BaLaMnO4 (#129) by r²SCAN+U+rVV10 → density 6.53 g/cm^3, energy relative to the most stable decomposition products 15 meV per atom, density of states at the Fermi energy 0.14 per eV per atom
Cu2BH3S4 (#1) by HSEsol → calculated Eg (direct) 3.57 eV, density 3.42 g/cm^3, energy relative to the most stable decomposition products 6 meV per atom
BeHF (#145) by r²SCAN+rVV10 → total magnetic moment per atom 0.00 μB per atom
Ta3Se2 (P-3m1) by r²SCAN+rVV10 → formation energy from the elements -0.45 eV per atom
Cd2SnS4 (Imma), compare: mixture by RPBE → volume V from the Hammer–Hansen–Nørskov functional (RPBE) 24.85 A^3/atom, RPBE formation energy -0.438 eV per atom
KFePdF6 (#62) by r²SCAN+U → maximum local magnetic moment 4.01 μB, μ0M 0.00 T, energetic preference for ferromagnetism over the lowest-lying alternative ordering -101 meV per magnetic atom
La2I3 (#164) by r²SCAN+rVV10 (remark: the magnetic order is undecided) → total magnetic moment per atom 0.00 μB per atom
HfCrB4 (Pbam) by DFT (r2SCAN) (remark: the magnetic order is undecided) → maximum local magnetic moment 1.15 μB, μ0M 0.27 T, absolute spin polarisation at the Fermi level 24 %
Cs2Ta3I6Cl3 (#12) by rev-vdW-DF2 → ΔE for release of solid I 0.63 eV per I atom
MgTe (P42/mnm) by r²SCAN+rVV10 → density 3.63 g/cm^3, cohesive energy 3.15 eV per atom [experimental value: MgTe (phase not stated): cohesive energy = 132 kcal/mol, or 2.86 eV per atom (four-coordinate structure); MgTe (wurtzite, P63mc): density = 3.85 g/cm³]
Li3FeO4 (#65) by DFT (r2SCAN) → total magnetic moment per atom 0.00 μB per atom
CeIr2Sn2 (#129) by DFT (r2SCAN) → maximum local magnetic moment 0.98 μB, μ0M 0.00 T, absolute spin polarisation at the Fermi level 0.0 %, energetic preference for ferromagnetism over the lowest-lying alternative ordering 0.0 meV per magnetic atom
Mg2HfO4 (#74) by DFT (r2SCAN) → volume 11.7 A^3/atom
U2CN (#166) by DFT (r2SCAN) → formation energy from the elements -0.88 eV per atom
CrPdAs (#189) by DFT-PBE → volume 15.7 A^3/atom
potassium hexachlorotungstate(IV) (#12) by r²SCAN+U → calculated VBM–CBM gap 1.67 eV